Li3VS4 [Pmn21, no. 31] | GW (G0W0 from r2SCAN) | theoretical VBM–CBM gap 3.16 eV
Bi2IBr [C2/m, no. 12] | r2SCAN+D4 | volume per atom 38.9 A^3/atom
MnPtBr6 [R-3, no. 148] | r2SCAN+U+rVV10 | volume per atom 25.9 A^3/atom
PbPoO3 [P41], temperature: 300 | Boltzmann equation in PET-MAD, on a structure that the potential relaxed and DFT didn't | orientationally averaged κph at T = 300 K from the BTE with MLIP force constants 0.97 W m⁻¹ K⁻¹ | lattice thermal conductivity along the most conductive direction at 300 K from the Boltzmann transport equation with a machine-learned potential 1.06 W m⁻¹ K⁻¹ | lowest principal lattice thermal conductivity (LTC) at 300 K from a phonon BTE calculation with a machine learning potential (MLP) 0.93 W m⁻¹ K⁻¹ | ratio of largest to smallest principal lattice thermal conductivity at 300 K from the phonon Boltzmann equation with a machine-learnt potential 1.15 | orientation-averaged phonon thermal conductivity at 300 K excluding phonon-isotope scattering (BTE with MLIP force constants) 0.97 W m⁻¹ K⁻¹ | mode-averaged relative phonon linewidth ⟨Γ/ω⟩ (MLFF + BTE, 300 K) 6.4 %